defective rutile TiO2 with 4 Ti substituted by P and 1 additional Ti atom removed in a cell of 16 formula units, lowest-energy configuration found, relaxed to zero stress, space group P1, ideal rutile axes with a ≤ b, single domain at 0 K and constant strain
functional: DFT-LDA
remark: the same calculation in r2SCAN+rVV10 missed its lab check; the rutile cell can't hold a distortion that may lower it; the cell is polar, so this may be a frozen ferroelectric's response; undoped rutile TiO2 comes out much too soft
avg. static dielectric constant κ: 32.5
static κ along the a axis: 28.9
static κ along the b axis: 32.4
static permittivity parallel to the c axis: 36.1

gaseous AlMe3(AsH3), name: (arsine)trimethylaluminium
functional: binary-encounter-Bethe (BEB) theory on G0W0 levels//ωB97X-D3(BJ)
remark: not checked against measurements
total ionisation cross section σ_ion for 10 eV electrons: 0.147 Å²
total ionisation cross section σ_ion for 12 eV electrons: 1.02 Å²
total ionisation cross section σ_ion for 15 eV electrons: 3.39 Å²
total ionisation cross section σ_ion for 20 eV electrons: 8.23 Å²
total ionisation cross section σ_ion for 30 eV electrons: 14.5 Å²
total ionisation cross section σ_ion for 50 eV electrons: 18.6 Å²

silicon vacancy near the interface of Hf0.5Zr0.5O2/SiO2 on the (001) surface of Si, site coordinated to 4 Si in the Si layer, 1.7 Å below its upper (001) interface with SiO2 (interface 1)
functional: TASK
remark: one site in one model; shallow levels aren't counted; includes a wider rearrangement of the stack
single stable charge state over the full range of EF in the Si gap: 0.00 e

amorphous In-Ga oxide (In:Ga = 2:1), In atom (bonded to 6 O at 2.09 to 2.27 Å), defect-free, quenched sample 4
functional: r²SCAN with semicore states
remark: such values missed their lab check, which had only other elements; a learned potential made the glass
¹¹⁵In C_Q: 225 MHz

outward diffusion of B at the Mo/Si-terminated tetragonal MoSi2(110) surface, 1.9 B nm⁻², initial state: lowest-energy site 2.15–4.3 Å deep, final state: lowest-energy site ≤ 2.15 Å deep
functional: rev-vdW-DF2 + harmonic transition-state theory
remark: not checked against measurements; a lower minimum on the inner side makes the barrier from there higher; the saddle leads to a state with a displaced host atom
common logarithm of the first-order rate constant (s⁻¹) at 200 °C: 1.7
common logarithm of the first-order rate constant (s⁻¹) at 300 °C: 3.7
common logarithm of the first-order rate constant (s⁻¹) at 400 °C: 5.1

Ga_Ti in a-TiSi, site average
functional: r2SCAN meta-GGA
remark: not checked against measurements; a learned potential made the glass; some hops differ from the host atom's; only 2 sites gave a value; sites were chosen for an easy hop of the host's atom
binding energy to a neighboring Ti vacancy (positive = attractive): -0.39 eV

hydroxylated α-Al2O3(0001) with 15.3 bridging OH/nm², reaction O-H* + Co(iPr-amd)2 → O-Co(iPr-amd)* + HiPr-amd (first ligand exchange; iPr-amd = N,N'-diisopropylacetamidinato), 1.37 nm² surface cell
functional: rev-vdW-DF2//r²SCAN+rVV10
remark: r2SCAN+rVV10 missed its lab check on barriers; the path ends above the lowest product, and the step's own rise may be far lower
overall kinetic barrier for reaction and desorption (largest cumulative climb between any state and a later one): 1.10 eV

CH3N* → CH2N* + H* on the Ni/Si-terminated NiSi(010) surface (lattice parameters b < a < c)
functional: harmonic transition-state theory on optB88-vdW//rev-vdW-DF2
remark: the same calculation in rev-vdW-DF2 missed its lab check on barriers; the barrier may be too low, as DFT didn't follow the whole path
log10(kf/s⁻¹) at 200 °C: 0.3
log10(kf/s⁻¹) at 300 °C: 2.4
log10(kf/s⁻¹) at 400 °C: 4.0
log10 of the backward rate constant in site⁻¹ s⁻¹ at 300 °C and unit coverages: 6.4

interstitially incorporated C close to where the SiO2 film meets the 4H-SiC(1-100) substrate, d = 1.1 Å into a-SiO2 (interface 1), coordination 1 C + 1 O for charge +2 and 1 O + 2 Si for charge -2
functional: TASK
remark: one site in one model; one charge is only metastable; includes a wider rearrangement of the stack; its rebonding leaves an atom further out short of a bond; the defect moves or rebonds away from this site; its depth differs with its charge; the same calculation in HSE06 missed its lab check
thermodynamic charge-state transition energy (+2/+1) measured from the valence band top of 4H-SiC: -0.55 eV

SF6 adsorbed on hydroxylated bixbyite Y2O3(111), with 3.1 bridging OH per nm², coverage 0.52 per nm², intact
functional: ωB97M-V//r²SCAN+rVV10
remark: not checked against measurements; at best metastable, as a reacted form is lower in r2SCAN+rVV10
E_ads (negative for stable adsorption): -0.42 eV

In-Zn-O in the amorphous phase (In:Zn at. ratio 1:3), O atom (bonded to 2 In and 2 Zn; 2.99 Å from the defect) at interstitial H (charge +1; as a hydroxyl; nearest metals Zn at 2.4 Å, Zn at 2.4 Å, Zn at 2.6 Å, Zn at 2.6 Å and In at 2.6 Å)
functional: r2SCAN meta-GGA
remark: not checked against measurements; a learned potential made the glass; without the cell's charged background, about 0.2 eV higher per unit of positive charge; with the core hole its sign may differ
initial-state ΔBE(O 1s) vs. the O mean in the defect-free film: 0.14 eV
change in the atom's initial-state O 1s binding energy on introducing the defect: -0.06 eV

reaction Ru(dmbd)(CO)3* → Ru(dmbd)(CO)2* + CO* on Al-terminated RuAl(100) precovered with 4.3 C2H5 per nm², 1.61 nm² cell, dmbd: 2,3-dimethylbutadiene
functional: rev-vdW-DF2
remark: this method missed its lab check on clean surfaces' barriers; the saddle has no imaginary mode on a rigid slab
activation barrier relative to the adsorbed reactant: 1.10 eV
ETS relative to the gas-phase reactant: 0.54 eV

α-AlF3(01-12) at the pentacoordinated surface site, ligand transfer F* + AlCl(CH3)2 → Cl* + AlF(CH3)2, which hands Cl to a top Al atom (originally bonded to 5 F; already with 1 Cl in place of as many F), 1.92 nm² surface cell
functional: RPBE//r²SCAN+rVV10
remark: not checked against measurements; other bonds change too; the ligand ends on another atom
ΔE_rxn from the most strongly bound state found to the separated products: 1.57 eV

Ga-Zn-O in the amorphous phase (Ga:Zn at. ratio 2:1), O atom (bonded to 3 Ga at 1.81 to 1.95 Å), no defects, quench #3
functional: LAK on r²SCAN geometries
remark: such values missed their lab check; a learned potential made the glass
oxygen-17 quadrupolar coupling C_Q: 3.63 MHz

rutile SnO2, Ag substitutional on Sn, net magnetization 1 μB (q = 0), 2 μB (q = -1)
functional: DD-r²SCAN
remark: such values missed their lab check
photoluminescence linewidth at 0 K for recombination of a conduction-band electron with the defect in charge state 0: 0.57 eV
photoluminescence linewidth at 0 K for recombination of a valence-band hole with the defect in charge state -1: 0.45 eV

polar Pca2_1 Hf0.5Zr0.5O2(001) slab between the (110) faces of two molybdenum electrodes shorted together, 8 cation planes thick, ordered alloy, bcc Mo strained to fit the film, abrupt single-domain model, polarization counted from cubic fluorite, with Nb in place of all the outermost cations and 1/2 O added for each outermost cation at its top interface, polarized toward the top interface
functional: r²SCAN+rVV10
remark: not checked against measurements
out-of-plane E-field in the film (negative if depolarizing): 0.8 MV/cm

intermediate IM2 in the attack of H3PO4 on TaO(OH)2-OTaO(OH)2 (a molecular model of Ta2O5) leading to Ta–O cleavage in water, 1 further explicit water, etchant at 1 mol/L, a path on which the metal first binds the new group; at this point: with the bond whole and a new group other than water on the metal
functional: ωB97M-V/SMD//B3LYP-D4
Wiberg bond order (WBO) of the tantalum–oxygen bond to the leaving group: 0.59
charge of the central Ta in Knizia's intrinsic atomic orbital scheme: 2.00 e
charge of the departing O atom in the intrinsic atomic orbital basis: -0.79 e

Ag at the Cu(111)/W(110) coincidence interface, area per solute 1.11 nm², surface cell ratio 10:8, relative rotation 5.3°, residual W strain -0.3% / -2.3%
functional: DFT (PBEsol)
remark: the same calculation in r2SCAN missed its lab check; an idealized interface, with no sites tried inside the W; the conductor would break within itself first
Rice-Wang strengthening energy per solute atom (positive = strengthening, negative = embrittling), solute remaining on the W surface: -0.46 eV

Y,Mo-codoped polar orthorhombic Hf0.5Zr0.5O2 (Pca2₁) with 12.5% Y and 6.25% Mo on the cation sites, zero stress, single Hf13Zr13Y4Mo2O64 SQS, homogeneous polarization switching via the tetragonal phase
functional: DFT-LDA
remark: the same calculation in r2SCAN+rVV10 missed its lab check; the tetragonal structure is distorted; real films switch at far lower fields
intrinsic switching field from the maximum slope of the energy path, forward: 11.7 MV/cm
intrinsic coercive field from the maximum slope of the switching path, backward: 11.0 MV/cm

Ir interstitial in a-GeS2, net charge +1, Fermi energy at midgap, cell average over ground-state sites
functional: PBEsol on r²SCAN geometries
remark: not checked against measurements; a learned potential made the glass; the guest binds to a flaw of the glass in some cells; the glass settled further in some cells
heat of solution relative to bulk Ir: 0.23 eV
incorporation energy relative to an isolated Ir atom: -8.14 eV

gaseous Co(acac)(CO), name: (acetylacetonato)(carbonyl)cobalt
functional: ωB97M-V//ωB97X-D3(BJ)
remark: spin-contaminated
negative-ion energy change on relaxing from the neutral's geometry: -0.26 eV

surface-bound Mo(HI)NI on (001)-oriented, Mo/N-terminated beta-phase Mo2N
functional: optB88-vdW//rev-vdW-DF2
remark: the same calculation in rev-vdW-DF2 missed its lab check; some starts fell apart, so it may be short-lived
E_form using solid Mo and HI, NH3 and H2 gases as references: -1.83 eV

In-Ga-O in the amorphous phase (In:Ga at. ratio 3:1), O atom (neighbours In at 2.05 Å (which has 4 O), In at 2.12 Å (6 O), In at 2.15 Å (6 O); 2.65 Å from the defect) at interstitial H (charge -1; as H on metal; nearest metals In at 2.0 Å, In at 2.1 Å, In at 2.1 Å, In at 2.4 Å and In at 4.0 Å)
functional: LAK ΔSCF on r²SCAN geometries
remark: not checked against measurements; a learned potential made the glass; usually not the lowest form at this charge; without the cell's charged background, about 0.2 eV higher per unit of positive charge
O 1s BE shift vs. mean O BE of the defect-free film: -0.13 eV

gas-phase ion-pair formation e⁻ + GaCl2(hfac) → GaCl(hfac)⁺ + Cl⁻ + e⁻, hfac: hexafluoroacetylacetonato
functional: B2GP-PLYP-D3(BJ)//ωB97X-D3(BJ)
remark: not checked against measurements
Eth (thermochemical, 0 K): 8.13 eV